| crystal | space group | system | method | remark | result |
|---|---|---|---|---|---|
| wurtzite gallium nitride | P6_3mc | F in an interstitial position adjacent to F in an interstitial position (F_i–F_i), charge -1, spin 1/2, about Cs symmetry, nucleus: Ga with 4 N at 1.96 to 1.97 Å, 1.96 Å from the atom with the most spin | hybrid DFT (HSE06) | - | ⁶⁹Ga quadrupolar coupling constant CQ 20.5 MHz; quadrupolar asymmetry parameter ηQ 0.83; Voronoi spin population of the atom -0.005 electrons; site-projected net spin of s character (PAW sphere) -0.003 electrons; local p-channel spin population (PAW-sphere projection) -0.007 electrons; d contribution to the site's PAW-sphere spin magnetisation 0.003 electrons |
| monoclinic IGZO (InGaZnO4) | P2/m | O self-interstitial (O_i), Ga and Zn ordered in rows, charge -1, spin 1/2, about Cs symmetry, nucleus: Ga with 5 O at 1.82 to 2.09 Å, 3.35 Å from the atom with the most spin | r2SCAN on HSE06 geometries | this charge is never the stable one; the state is in doubt | ⁶⁹Ga quadrupolar coupling constant CQ 15.9 MHz; Voronoi spin population of the atom -0.004 electrons |